First-principles data

CdMg$_{3}$Te$_{4}$ in P-43m, barium-on-cadmium substitution, ordered phase of the alloy; HSE06 (remark: this charge state isn't settled); distance from the Ba atom to its nearest neighbour, Te (charge 0) 3.24 Å; displacement of the Ba atom from the lattice site (charge 0) 0.04 Å